First-principles data

Q: What does evGW0@PBEsol give for Ag3 Al1 Ga2 O6 (space group C2/m)?
A: The calculated electronic band gap is 2.27 eV.

Task: estimate the GW (G₀W₀@HSE06) result for Al1 Ga1 In2 Se4 (space group C2).
Answer: calculated electronic band gap 2.16 eV

Q: What does PBEsol give for F6 Fe1 Li1 (space group R-3) ([0001], [11-20] shear strain component = +3.6%)?
A: The lowest ω_opt(Γ) (< 0 if imaginary) is 79.27 cm-1.

Task: estimate the PBEsol result for Li2 Rb1 Sb1 (space group Fm-3m).
Answer: lowest ω_opt(Γ) (< 0 if imaginary) 92.24 cm-1, average high-frequency dielectric constant 8.699, directionally averaged long-wavelength refractive index 2.949 and Δn (ne − no) 0.000

Task: estimate the optB86b-vdW result for Al1 Cu1 Zn2 (space group Pmmn).
Answer: electronic density of states near the Fermi level (within about 0.2 eV) 0.204 states/eV per atom

Task: estimate the MS2 result for Au2 P2 Zr1 (space group P-3m1).
Answer: electronic density of states near the Fermi level (within about 0.2 eV) 0.130 states/eV per atom

Task: estimate the MACE-MPA-0 (machine-learned potential) result for Cu3 Ni2 Pt1 (space group P-6m2).
Answer: Voigt–Reuss–Hill shear modulus 60.24 GPa, VRH Young's modulus 160.6 GPa, elastic constant C11 275.9 GPa, elastic constant C12 146.8 GPa, elastic constant C13 87.09 GPa and elastic constant C33 256.4 GPa

Q: What does LDA give for Ir1 Mo2 (space group P-6m2)?
A: The electronic density of states near the Fermi level (within about 0.2 eV) is 0.850 states/eV per atom.

Task: estimate the SevenNet-l3i5 (machine-learned potential) result for V2Ir3Al (space group P4/mmm).
Answer: bulk modulus K 233 GPa

Task: estimate the PET-OMAD-S (machine-learned potential) result for SnSiGe2 (space group C2/m) (remark: without LO-TO splitting).
Answer: highest-frequency Γ mode without LO–TO splitting 368 cm-1

Task: estimate the mBEEF result for PdNiCl6 (space group R-3) (remark: not the ground state).
Answer: average electron effective mass 1.85 m0

Q: What does SG4 give for Ca1 O2 S2 Sr3 (space group P4/mmm)?
A: The average electron effective mass is 0.40 m0.